Simulation summary

When Ba2LaB18 (space group P4/mmm) is calculated with r2SCAN, the unscreened plasma frequency is 3.15 eV, the Fermi-surface rms average of v_F is 8.20 ×10⁵ m/s, the ρ_0 × λ is 41.6 ×10⁻¹⁶ Ω m², the lowest plasma frequency ω_p is 2.16 eV, the plasma frequency along the direction where it is highest is 3.55 eV and the resistivity × MFP along the best axis is 33.4 ×10⁻¹⁶ Ω m². We ran r2SCAN+rVV10 on Ca2BiS (space group R-3m) and found that its unscreened plasma frequency is 3.82 eV, its Fermi-surface rms average of v_F is 6.57 ×10⁵ m/s, its ρ_0 × λ is 23.9 ×10⁻¹⁶ Ω m², its lowest plasma frequency ω_p is 0.17 eV, its plasma frequency along the direction where it is highest is 4.68 eV and its resistivity × MFP along the best axis is 16.0 ×10⁻¹⁶ Ω m². We ran r2SCAN on CmIrO4 (space group P2_1/c) and found that its unscreened plasma frequency is 1.03 eV, its Fermi-surface rms average of v_F is 1.35 ×10⁵ m/s, its ρ_0 × λ is 67.3 ×10⁻¹⁶ Ω m², its lowest plasma frequency ω_p is 0.81 eV, its plasma frequency along the direction where it is highest is 1.23 eV and its resistivity × MFP along the best axis is 52.1 ×10⁻¹⁶ Ω m². We ran r2SCAN on Sr8NiAu2 (space group C2/m) and found that its unscreened plasma frequency is 2.05 eV, its Fermi-surface rms average of v_F is 3.16 ×10⁵ m/s, its ρ_0 × λ is 39.9 ×10⁻¹⁶ Ω m², its lowest plasma frequency ω_p is 1.72 eV, its plasma frequency along the direction where it is highest is 2.35 eV and its resistivity × MFP along the best axis is 31.6 ×10⁻¹⁶ Ω m². We ran r2SCAN on Zr5Nb2 (space group I4/mmm) and found that its unscreened plasma frequency is 5.13 eV, its Fermi-surface rms average of v_F is 3.89 ×10⁵ m/s, its ρ_0 × λ is 7.75 ×10⁻¹⁶ Ω m², its lowest plasma frequency ω_p is 3.52 eV, its plasma frequency along the direction where it is highest is 5.77 eV and its resistivity × MFP along the best axis is 6.06 ×10⁻¹⁶ Ω m². We ran r2SCAN on CeBiPuO2 (space group I4mm) and found that its unscreened plasma frequency is 3.25 eV, its Fermi-surface rms average of v_F is 3.07 ×10⁵ m/s, its ρ_0 × λ is 22.1 ×10⁻¹⁶ Ω m², its lowest plasma frequency ω_p is 0.93 eV, its plasma frequency along the direction where it is highest is 3.93 eV and its resistivity × MFP along the best axis is 16.2 ×10⁻¹⁶ Ω m². We ran r2SCAN on Ca2RhSi2 (space group C2/m) and found that its unscreened plasma frequency is 2.91 eV, its Fermi-surface rms average of v_F is 4.19 ×10⁵ m/s, its ρ_0 × λ is 25.6 ×10⁻¹⁶ Ω m², its lowest plasma frequency ω_p is 1.86 eV, its plasma frequency along the direction where it is highest is 4.08 eV and its resistivity × MFP along the best axis is 13.5 ×10⁻¹⁶ Ω m². When IrIn5 (space group I4/mcm) is calculated with r2SCAN, the unscreened plasma frequency is 3.37 eV, the Fermi-surface rms average of v_F is 4.87 ×10⁵ m/s, the ρ_0 × λ is 23.2 ×10⁻¹⁶ Ω m², the lowest plasma frequency ω_p is 3.13 eV, the plasma frequency along the direction where it is highest is 3.81 eV and the resistivity × MFP along the best axis is 18.4 ×10⁻¹⁶ Ω m². We ran r2SCAN on Ca3Pd3Al8 (space group C2/m) and found that its unscreened plasma frequency is 3.36 eV, its Fermi-surface rms average of v_F is 5.66 ×10⁵ m/s, its ρ_0 × λ is 26.7 ×10⁻¹⁶ Ω m², its lowest plasma frequency ω_p is 2.17 eV, its plasma frequency along the direction where it is highest is 4.54 eV and its resistivity × MFP along the best axis is 15.0 ×10⁻¹⁶ Ω m². When Tm5Ni2In4 (space group Pbam) is calculated with r2SCAN, the unscreened plasma frequency is 3.09 eV, the Fermi-surface rms average of v_F is 3.79 ×10⁵ m/s, the ρ_0 × λ is 21.5 ×10⁻¹⁶ Ω m², the lowest plasma frequency ω_p is 1.80 eV, the plasma frequency along the direction where it is highest is 4.35 eV and the resistivity × MFP along the best axis is 12.4 ×10⁻¹⁶ Ω m². When Hf2AgC (space group Cmcm) is calculated with r2SCAN, the unscreened plasma frequency is 3.09 eV, the Fermi-surface rms average of v_F is 3.46 ×10⁵ m/s, the ρ_0 × λ is 20.0 ×10⁻¹⁶ Ω m², the lowest plasma frequency ω_p is 2.34 eV, the plasma frequency along the direction where it is highest is 3.59 eV and the resistivity × MFP along the best axis is 16.4 ×10⁻¹⁶ Ω m². When Sr3Ca2Ag4 (space group C2/m) is calculated with r2SCAN, the unscreened plasma frequency is 3.35 eV, the Fermi-surface rms average of v_F is 4.58 ×10⁵ m/s, the ρ_0 × λ is 21.6 ×10⁻¹⁶ Ω m², the lowest plasma frequency ω_p is 2.69 eV, the plasma frequency along the direction where it is highest is 3.86 eV and the resistivity × MFP along the best axis is 17.5 ×10⁻¹⁶ Ω m². We ran r2SCAN on Mg3RuPd2Sn3 (space group P-62m) and found that its unscreened plasma frequency is 3.93 eV, its Fermi-surface rms average of v_F is 5.46 ×10⁵ m/s, its ρ_0 × λ is 19.6 ×10⁻¹⁶ Ω m², its lowest plasma frequency ω_p is 3.15 eV, its plasma frequency along the direction where it is highest is 4.27 eV and its resistivity × MFP along the best axis is 17.4 ×10⁻¹⁶ Ω m². We ran r2SCAN on ZrBe13 (space group Fm-3c) and found that its unscreened plasma frequency is 4.30 eV, its Fermi-surface rms average of v_F is 5.93 ×10⁵ m/s and its ρ_0 × λ is 17.2 ×10⁻¹⁶ Ω m². When Ag4Au8In (space group Pmm2) is calculated with r2SCAN, the unscreened plasma frequency is 6.52 eV, the Fermi-surface rms average of v_F is 10.5 ×10⁵ m/s, the ρ_0 × λ is 12.6 ×10⁻¹⁶ Ω m², the lowest plasma frequency ω_p is 5.58 eV, the plasma frequency along the direction where it is highest is 7.40 eV and the resistivity × MFP along the best axis is 9.46 ×10⁻¹⁶ Ω m². We ran r2SCAN on CePtAl2 (space group Cmcm) and found that its unscreened plasma frequency is 2.84 eV, its Fermi-surface rms average of v_F is 3.43 ×10⁵ m/s, its ρ_0 × λ is 23.5 ×10⁻¹⁶ Ω m², its lowest plasma frequency ω_p is 2.48 eV, its plasma frequency along the direction where it is highest is 3.26 eV and its resistivity × MFP along the best axis is 18.7 ×10⁻¹⁶ Ω m². We ran r2SCAN on Nb2NiSi2 (space group C2/m) and found that its unscreened plasma frequency is 2.10 eV, its Fermi-surface rms average of v_F is 3.94 ×10⁵ m/s, its ρ_0 × λ is 45.2 ×10⁻¹⁶ Ω m², its lowest plasma frequency ω_p is 2.01 eV, its plasma frequency along the direction where it is highest is 2.21 eV and its resistivity × MFP along the best axis is 42.9 ×10⁻¹⁶ Ω m². When Sr2RhSb2 (space group C2/m) is calculated with r2SCAN+rVV10, the unscreened plasma frequency is 2.86 eV, the Fermi-surface rms average of v_F is 3.77 ×10⁵ m/s, the ρ_0 × λ is 24.6 ×10⁻¹⁶ Ω m², the lowest plasma frequency ω_p is 1.96 eV, the plasma frequency along the direction where it is highest is 4.02 eV and the resistivity × MFP along the best axis is 13.2 ×10⁻¹⁶ Ω m². We ran r2SCAN on Mg8Ir (space group I4/mmm) and found that its unscreened plasma frequency is 5.27 eV, its Fermi-surface rms average of v_F is 7.96 ×10⁵ m/s, its ρ_0 × λ is 14.5 ×10⁻¹⁶ Ω m², its lowest plasma frequency ω_p is 5.08 eV, its plasma frequency along the direction where it is highest is 5.65 eV and its resistivity × MFP along the best axis is 13.2 ×10⁻¹⁶ Ω m². We ran r2SCAN on Y4PdSn3 (space group Pmm2) and found that its unscreened plasma frequency is 2.67 eV, its Fermi-surface rms average of v_F is 3.46 ×10⁵ m/s, its ρ_0 × λ is 26.1 ×10⁻¹⁶ Ω m², its lowest plasma frequency ω_p is 1.72 eV, its plasma frequency along the direction where it is highest is 3.31 eV and its resistivity × MFP along the best axis is 20.0 ×10⁻¹⁶ Ω m². When NpB2 (space group P6/mmm) is calculated with r2SCAN, the unscreened plasma frequency is 4.16 eV, the Fermi-surface rms average of v_F is 3.62 ×10⁵ m/s, the ρ_0 × λ is 11.5 ×10⁻¹⁶ Ω m², the lowest plasma frequency ω_p is 3.99 eV, the plasma frequency along the direction where it is highest is 4.50 eV and the resistivity × MFP along the best axis is 10.3 ×10⁻¹⁶ Ω m². When CaSc2Au4In (space group R-3m) is calculated with r2SCAN, the unscreened plasma frequency is 3.48 eV, the Fermi-surface rms average of v_F is 5.20 ×10⁵ m/s, the ρ_0 × λ is 23.1 ×10⁻¹⁶ Ω m², the lowest plasma frequency ω_p is 3.38 eV, the plasma frequency along the direction where it is highest is 3.67 eV and the resistivity × MFP along the best axis is 21.1 ×10⁻¹⁶ Ω m². When Zn4InSn (space group F-43m) is calculated with r2SCAN, the unscreened plasma frequency is 10.38 eV, the Fermi-surface rms average of v_F is 14.6 ×10⁵ m/s and the ρ_0 × λ is 6.83 ×10⁻¹⁶ Ω m². We ran r2SCAN on Ca8Ir2In (space group C2) and found that its unscreened plasma frequency is 2.13 eV, its Fermi-surface rms average of v_F is 3.01 ×10⁵ m/s, its ρ_0 × λ is 35.1 ×10⁻¹⁶ Ω m², its lowest plasma frequency ω_p is 1.71 eV, its plasma frequency along the direction where it is highest is 2.53 eV and its resistivity × MFP along the best axis is 27.1 ×10⁻¹⁶ Ω m².